non-crystalline In-Ga oxide of metal composition In:Ga = 1:2, In atom (with a share of the trapped electrons; neighbours O at 2.06, 2.13, 2.15 and 2.45 Å; nearest metal Ga at 2.82 Å; 1.82 Å from the defect) at an O vacancy (charge 0; the missing O was bonded to 2 In and 2 Ga; nearest metals Ga at 1.5 Å, In at 1.8 Å, In at 2.2 Å, Ga at 2.5 Å and Ga at 3.7 Å)
functional: r2SCAN
remark: a learned potential made the glass
sphere-projected s population difference for the same atom (defective minus defect-free): 0.06